Simulation summary

Ni3Si (trinickel silicide) in Pm-3m, aluminum incorporated on the silicon sublattice, chemical-potential range limited by precipitation of the pure elements or by vacancies forming spontaneously, without other compounds as competing phases
functional: r²SCAN
remark: not checked against measurements
solution energy of Al under Ni-rich conditions, relative to bulk Al: -1.69 eV
solution energy of Al under Si-rich conditions, relative to bulk Al: 0.05 eV

SiO2(101) (α-cristobalite) with 4.9 Si-H per nm², O atom (in C2H5O2; bonded to C, and to Si of the surface) of reacted acetic acid (turned into C2H5O2 (with H from the slab, on Si)), surface coverage 0.61 nm⁻²
functional: HSE06 ΔSCF on r²SCAN+rVV10 geometries
remark: its lab check passed, but had no case like this; other products may be lower
O 1s BE (vs. E_vac of the adsorbate-free surface, one-point calibration to experiment): 537.56 eV
O 1s binding energy shift relative to the substrate peak: -0.07 eV

rock-salt zirconium(III) nitride, cadmium incorporated on the zirconium sublattice
functional: GGA-PBEsol
remark: not checked against measurements
isotropic elastic dipole (positive for lattice expansion): 4.2 eV

intergranular phosphorus diffusion along the Σ3(111)[1-10] symmetrical tilt boundary in fcc copper
functional: GGA-PBEsol
remark: the same calculation in r2SCAN missed its lab check
ΔE for moving the solute from its most stable bulk Cu site to the segregation site (negative = downhill): -0.03 eV

surface reaction Hf(NH2)F* + H* ⟶ Hf(NH2)* + HF* on the Hf/N-terminated HfN(100) slab
functional: r²SCAN+rVV10//rev-vdW-DF2
remark: the same calculation in rev-vdW-DF2 missed its lab check; freeing the products takes more than this barrier; the path's real top is probably higher; only an estimate, as no saddle converged; a reactant or product has no intact minimum
E_a relative to separately adsorbed reactants: 3.26 eV

clean (110)-oriented molybdenum surface, one impact of a neutral 75 eV Ar atom, impact along the surface normal, target point offset 0.1 Å from the highest Mo, lateral distances 0.10 Å to top Mo and 1.47 Å to subsurface Mo (2.1 Å deep), substrate temperature 0 K
functional: r²SCAN molecular dynamics
remark: one trajectory, not a mean
kinetic energy of the scattered Ar: 16.51 eV
reflected Ar energy as a percentage of its incident energy: 22.0 %
angle of emergence of the backscattered Ar from the normal: 17 °
change in flight direction of the Ar projectile on reflection: 163 °

indium zinc oxide (amorphous, 1 In per 5 Zn), In atom (with a share of the trapped electrons; neighbours O at 2.06, 2.15 and 2.33 Å; nearest metal Zn at 2.61 Å; 5.18 Å from the defect) at interstitial H (charge -1; as a hydroxyl; nearest metals Zn at 2.3 Å, Zn at 2.3 Å, Zn at 2.5 Å, Zn at 2.5 Å and In at 2.6 Å)
functional: HSE06 ΔSCF on r²SCAN geometries
remark: not checked against measurements; a learned potential made the glass; it may ionize in a larger cell; metals trap two of the electrons, and in HSE06 such forms are almost never as stable as charge +1; without the cell's charged background, about 0.2 eV higher per unit of positive charge
In 3d core-level shift (CLS) from the mean In binding energy in the pristine film: -0.68 eV

rock-salt magnesium monoxide, boron incorporated on the magnesium sublattice paired with scandium incorporated on the magnesium sublattice, C1-symmetric defect with net charge 0
functional: PBEsol at r²SCAN's lattice
mean separation of the defect's boron atom from 2 neighbouring oxygen atoms: 1.492 Å

orthorhombic Hf0.5Zr0.5O2 film between (001)-oriented tungsten electrodes, with 6.0 extra oxygen atoms per square nanometer, W atom (bonded to 1 N at 1.93 Å, 1 O at 2.03 Å and 6 W at 2.57 to 3.47 Å; bonded to the added N; in the electrode's outer plane that the polarization points towards) at N on O's site (in the electrode's outer plane that the polarization points towards) in a stack
functional: LAK ΔSCF on r²SCAN geometries
remark: atoms' shifts narrowly missed their lab check; one small model of the interface; the stack has a lower, rebuilt form; includes a wider rearrangement of the stack; atoms move off their sites
defect-induced shift in the W 4f binding energy of the same atom: -0.18 eV

NiSi(010) (clean surface, Pnma indexing, b = shortest axis), C atom (bonded to 3 H and N; one of 3 alike) of intact adsorbed NMe3, surface coverage 0.89 nm⁻²
functional: r²SCAN on r²SCAN+rVV10 geometries
remark: the thin slab distorts; the surface is metastable, as it has a lower form
ground-state partial charge on C from Bader analysis: 0.28 e
final-state Bader charge of C, including the core-hole charge: -0.83 e
Bader electron gain ΔN of the adsorbate in response to core ionization (overestimates the transferred charge): 0.32
initial-state C 1s CLS range over like atoms (max − min): 0.15 eV

V_Al near the Al2O3/Al0.25Ga0.75N(0001) interface, Al0.25Ga0.75N side of interface 1, the Ga-face (0001) of Al0.25Ga0.75N facing Al2O3, 6.0 Å in, 4 N neighbours
functional: r²SCAN
remark: one site in one model; one charge is only metastable; the defect moves or rebonds away from this site; the same calculation in HSE06 missed its lab check
(+4/+3) charge transition level above the VBM of Al0.25Ga0.75N: -0.36 eV

α-aluminum(III) oxide in R-3c, molybdenum incorporated on the aluminum sublattice, charge -1, spin 1, about C3 symmetry, nucleus: O with 4 Al at 1.85 to 1.98 Å, 3.8 Å from the atom with the most spin, mean of 3 alike
functional: r²SCAN on HSE06 geometries
remark: in a test radical the isotropic part was over 25% off the all-electron value
Fermi contact hyperfine coupling a_iso of ¹⁷O: -1.16 MHz
electron–nuclear dipolar coupling constant T for ¹⁷O (A∥ = A_iso + 2T): -0.22 MHz

C dangling bond (backed by three Si) with added OH near the interface of Al2O3 on 4H-SiC(0001), 1.1 Å from the Al2O3/4H-SiC(000-1) C-face interface (interface 2), on the 4H-SiC side
functional: HISS
remark: one site in one model; a lower structure may be missing; the passivant also bonds to other atoms; the passivant doesn't stay bonded at the defect; the defect moves or rebonds away from this site; its depth differs with its charge; the same calculation in HSE06 missed its lab check
(+1/0) charge transition level above the VBM of 4H-SiC: 0.07 eV

amorphous In-Zn oxide (In:Zn = 1:3), O atom (neighbours Zn at 1.88 Å (which has 3 O), Zn at 1.95 Å (4 O), Zn at 1.99 Å (4 O), Zn at 2.00 Å (4 O); 3.8 Å from the defect) at an O vacancy with one H 3.4 Å away (charge -1; as H on metal; the missing O was bonded to 3 In and 1 Zn; the metals nearest to the vacant site are In at 1.7 Å, Zn at 2.0 Å, Zn at 2.2 Å, Zn at 2.7 Å and Zn at 3.0 Å)
functional: r²SCAN ΔSCF
remark: not checked against measurements; a learned potential made the glass; it may ionize in a larger cell; metals trap two of the electrons, and in HSE06 such forms are almost never as stable as charge +1; without the cell's charged background, about 0.2 eV higher per unit of positive charge
O 1s core-level shift (CLS) from the mean O binding energy in the pristine film: 0.75 eV

Si(100)-2×1 with the dangling bond of every dimer atom saturated by one F, etch step (*Si)SiF3 + Br2(g) → *SiBr + SiBrF3(g) (Br2 breaking the last Si-Si back bond; once the site has reacted with 2 F2), computational cell spanning 1.18 nm² in the surface plane
functional: HSE06-D3(BJ)//r²SCAN+rVV10
remark: not checked against measurements
binding energy of the reactant to the surface (negative if bound): -0.27 eV

a-In–Ga–Zn–O with cation ratio In:Ga:Zn = 4:1:1, metal with a share of the trapped electrons at an O vacancy (charge 0)
functional: HSE06 ΔSCF on r²SCAN geometries
remark: not checked against measurements; a learned potential made the glass; some sites may ionize in a larger cell; some sites aren't minima in HSE06; some sites include a lasting rearrangement of the glass
In 3d ⟨ΔE_b⟩ over 36 In sites (zero at the mean In binding energy of the film without defects): -0.30 eV
ΔE_B(In 3d) relative to the In average in the defect-free film (minimum of 36 In sites): -0.67 eV
highest indium 3d binding-energy shift among the 36 sites occupied by indium, with that element's mean in the defect-free film taken as zero: 0.24 eV
1σ scatter in ΔE_B(In 3d) over 36 sites where the atom is In: 0.24 eV
In 3d XPS binding-energy shift from the element's average in the defect-free film (mean over the 5 sites 3-fold coordinated by O): -0.14 eV
In 3d XPS binding-energy shift from the element's average in the defect-free film (mean over the 24 sites 4-fold coordinated by O): -0.34 eV

ordered Ga0.25Al0.75P in P-43m, zirconium incorporated on the gallium sublattice, alloy with ordered site occupancies, growth conditions best suited to forming the defect, μ_Zr − μ_Zr(elemental) = -2.08 eV, μ_Ga − μ_Ga(elemental) = 0 eV
functional: r²SCAN with HSE06 band edges + a polaron self-interaction correction
remark: not checked against measurements
charge-state 0 formation energy (E_F at the VB maximum): 2.76 eV

indium zinc oxide (amorphous, 5 In per 1 Zn), In atom (bonded to 6 O; 3.39 Å from the defect) at interstitial H (charge -1; as H on metal; nearest metals In at 1.9 Å, In at 2.0 Å, In at 2.9 Å, In at 3.1 Å and In at 3.3 Å)
functional: r²SCAN
remark: such values missed their lab check, which had only other elements; a learned potential made the glass; usually not the lowest form at this charge; includes a lasting rearrangement of the glass
¹¹⁵In C_Q: -146 MHz
EFG asymmetry parameter η: 0.28

gaseous FeCpH(CO), name: carbonyl(cyclopentadienyl)hydridoiron
functional: binary-encounter-Bethe (BEB) theory on G0W0 levels//ωB97X-D3(BJ)
remark: not checked against measurements
rate coefficient for ionization by electron impact (Maxwell–Boltzmann distribution, k_BT_e = 2 eV): 6.8e-16 m³/s
rate coefficient for ionization by electron impact (Maxwell–Boltzmann distribution, k_BT_e = 3 eV): 4.6e-15 m³/s
rate coefficient for ionization by electron impact (Maxwell–Boltzmann distribution, k_BT_e = 5 eV): 2.6e-14 m³/s
rate coefficient for ionization by electron impact (Maxwell–Boltzmann distribution, k_BT_e = 10 eV): 1.3e-13 m³/s

the product complex of the gas-phase ligand exchange MoH(O)2Br + SiH4 → MoH2(O)2 + SiH3Br, singlet
functional: PBE0-D3(BJ)//ωB97X-D3(BJ)
remark: not checked against measurements
enthalpy relative to the separated reactants at 298 K: 26.4 kJ mol⁻¹

gallium zinc oxide (amorphous, 1 Ga per 2 Zn), O atom (bonded to 2 Ga and 1 Zn; 3.86 Å from the defect) at interstitial H (charge -1; as H on metal; nearest metals Zn at 1.7 Å, Zn at 1.8 Å, Zn at 1.9 Å, Zn at 2.6 Å and Zn at 3.3 Å)
functional: LAK on r²SCAN geometries
remark: such values missed their lab check; a learned potential made the glass; usually not the lowest form at this charge
C_Q(¹⁷O): 4.37 MHz

N2H4* → NH2NH* + H* step on rhodium(111) carrying 2.5 preadsorbed N,N'-dimethylacetamidinate (Me-amd) ligands per nm², 1.57 nm² cell, Me-amd: N,N'-dimethylacetamidinate
functional: RPBE//rev-vdW-DF2
remark: any barrier to entering the layer is left out
transition-state energy relative to the gas-phase reactant: 0.81 eV

near-interface O vacancy complexed with 2 H atoms at Si4O5N2/Si(001), distance from interface 1 into the amorphous Si4O5N2: 1.5 Å
functional: TASK
remark: one site in one model; one charge is only metastable; its depth differs with its charge; the same calculation in HSE06 missed its lab check
+1/0 CTL with respect to the VBM of Si: -1.86 eV

bare Ge(100) p(2×2) surface with tilted dimers, O atom (bonded to H and C; donating an H bond to O) of intact adsorbed hexafluoroacetylacetone (enol), surface coverage 0.78 nm⁻²
functional: r²SCAN+rVV10
O-H bond distance: 0.97 Å
O-C bond distance: 1.42 Å
length of the hydrogen bond donated to oxygen, measured between H and the acceptor: 2.11 Å
height along the surface normal, measured from the adsorbate-free slab's topmost heavy atom: 1.8 Å

the aqueous cleavage of the Si-Ge bond of SiH3-GeH3 (a cluster model of SiGe) by HF with H3O⁺, 3 further explicit waters, etchant at 1 mol/L, its parts already together, an alternative to the lowest path found, associative path
functional: ωB97M-V/SMD//B3LYP-D4
remark: this method missed its lab check; ωB97M-V's barriers for Ge and SiGe are far above those from measured etch rates
Gibbs free energy barrier at 25 °C (largest rise from the reactants or any preceding minimum): 122.0 kJ mol⁻¹

B diffusion along the Rh(111)/Ti-terminated TiN(111) coincidence interface, near-coincidence 16:13 cell, rotated through 13.9°, TiN layer under -0.4% and -0.4% in-plane strain
functional: GGA-PBEsol
remark: the same calculation in r2SCAN missed its lab check; an idealized interface
B interstitial migration barrier along [-101]: 2.03 eV
B interstitial migration barrier along [1-21]: 2.03 eV

bare AlN(10-10), ordered monolayer of the phosphonic acid C4H11O3P (R-PO(OH)2 → RPO3H* + H*, R = butyl, H* on a surface anion), 2.59 molecules per nm², 2 per cell
functional: optB88-vdW on rev-vdW-DF2 geometries
remark: this kind of calculation missed its lab check; such changes were mostly too negative; protons moved, so the layer isn't quite the equation's product
work function change upon coating (vacuum level shift, no band bending): 0.96 eV

second transition state for Ge–O bond breaking in GeO2 wet etching by aqueous HF with H3O⁺ (cluster model Ge(OGeH3)(OH)2-OGeH3), 3 further explicit waters, etchant at 1 mol/L, its parts already together, associative path; at this point: Ge-O breaks
functional: ωB97M-V/SMD//B3LYP-D4
Ge-O Wiberg bond order (bond to the leaving group): 0.05
charge of the central Ge in Knizia's intrinsic atomic orbital scheme: 1.83 e
intrinsic atomic orbital (IAO) charge of the departing oxygen: -0.81 e

zinc-blende indium monophosphide in F-43m, tungsten incorporated on the indium sublattice, total magnetic moment 2 μB for q = +1 and 1 μB for q = 0
functional: r²SCAN
remark: this method missed its lab check
(1+/0) defect level above the top of the valence band: 0.98 eV
(1+/0) defect level below the bottom of the conduction band: 0.05 eV

amorphous La2O3, reaction La-O + HBr → La-Br + H-O of one molecule with one La-O bond, at one 2.36 Å bond picked for a low product, with the attacked La bonded to 6 O, and the leaving O to 3 La at angles of 105° and 114° to the bond
functional: r²SCAN+rVV10
remark: a learned potential made the glass; the molecule falls apart with no barrier; the attacked bond doesn't fully break
theoretical Γ-point electronic gap of the cell in the reaction's final state: 3.55 eV

indium gallium oxide (amorphous, 1 In per 5 Ga), H atom (neighbours Ga at 1.61 Å (which has 4 O); nearest O at 2.43 and 2.59 Å) at an O vacancy with two H 3.9 and 4.1 Å away (charge 0; as two H on metals; the missing O was bonded to 3 Ga; the metals nearest to the vacant site are Ga at 2.1 Å, Ga at 2.1 Å, Ga at 2.8 Å, Ga at 2.9 Å and Ga at 2.9 Å)
functional: r²SCAN
remark: such values missed their lab check, which had only other elements; a learned potential made the glass; includes a lasting rearrangement of the glass
C_Q(²H): 0.058 MHz
EFG asymmetry parameter η: 0.17

4H-carborundum, palladium incorporated on the silicon sublattice, 4H polytype, charge +1, spin 1/2, on the hexagonal site of Si, about C3v symmetry, nucleus: C with 4 Si at 1.88 to 1.89 Å, 2.95 Å from the atom with the most spin, mean of 3 alike
functional: r²SCAN on HSE06 geometries
site spin magnetisation (Voronoi-cell integration): 0.025 electrons